Computed values

low-density a-InGaZnO4 model with ρ = 5.24 g·cm⁻³, In atom (bonded to 5 O; 2.91 Å from the defect) at an O vacancy holding two H (charge 0; as two H on metals; the missing O was bonded to 2 In and 1 Ga; nearest metals Ga at 1.8 Å, In at 2.3 Å, In at 2.4 Å, Ga at 3.2 Å and Ga at 3.4 Å) by HSE06 on r2SCAN geometries (remark: such values missed their lab check, which had only other elements; a learned potential made the glass) => quadrupole coupling C_Q of ¹¹⁵In 155 MHz